DFT results

| crystal | space group | system | theory | remark | electron affinity χ [eV] | observed |
|---|---|---|---|---|---|---|
| GdPtSb | F-43m | (110) surface, ending in GdPtSb over GdPtSb, from the bulk band edges | HSE06 | - | 2.94 | - |
| AgYBaSe3 | P2_1/m | (001) slab, Se termination above YSe, from the bulk band edges | r²SCAN+rVV10 | - | 3.98 | - |
| tetragonal TiCaO3 | I4/mcm | (100) slab, O termination above CaTiO, from the bulk band edges | HSE06 | - | 3.44 | - |
| orthorhombic perovskite GaGdO3 | - | (001) slab, O termination above 2 O and Gd, from the bulk band edges | r²SCAN | - | 1.60 | - |
| alpha-Mg3Sb2 | - | (0001) slab, half a plane of Mg termination above Sb, from the bulk band edges | HSE06 | - | 3.17 | Mg3Sb2 (P-3m1): electron affinity = 3 eV |
| Pt2PdZnO6 | Cmmm | (010) slab, half a plane of ZnPd termination above 2 O, from the bulk band edges | HSE06 | - | 1.90 | - |
| BiOSe | I4/mmm | (101) surface, ending in Bi over O, from the bulk band edges | r²SCAN | - | 3.49 | - |
| CoCaN | P4_2/mmc | (101) slab, half a plane of Co termination above Ca, from the bulk band edges | HSE06 | - | 1.98 | - |
| Nd(NH2SO3)3·2H2O | P-1 | (01-1) slab, O (out of HO) termination above H, H (out of HO) and HSO, from the bulk band edges | r²SCAN+rVV10 | 4f levels left out | 1.92 | - |
| MgHfN2 | R-3m | (10-17) surface, ending in half a plane of Mg over N, from the bulk band edges | r²SCAN | - | 2.24 | - |
| ordered Mg0.75Hg0.25Se | P-43m | (100) slab, Mg (out of MgHg) termination above 2 Se, from the bulk band edges | HSE06 | - | 3.82 | - |
| AlLaBa2Te5 | Cmc2_1 | (100) slab, half a plane of AlLaBa2Te5 termination above AlLaBa2Te5, from the bulk band edges | HSE06 | - | 3.24 | - |
| ScYSrTe4 | P2/m | (001) slab, half a plane of Sr termination above 2 Te, from the bulk band edges | r²SCAN+rVV10 | - | 1.97 | - |
| IrCaSr3O6 | R-3c | (02-21) slab, O (out of SrCaO2) termination above O, Sr, Ir, Sr and O, from the bulk band edges | r²SCAN | - | 3.27 | - |
| ordered In1.5Ga0.5O3 | Ia-3 | (332) slab, O (out of In2O2) termination above half a plane of In2O2, In4O6 (out of In4O8) and O, from the bulk band edges | HSE06 | - | 4.66 | - |
| CuGa2AsTe2 | I-4m2 | (100) surface, ending in CuGa2AsTe2 over CuGa2AsTe2, from the bulk band edges | HSE06 | - | 3.97 | - |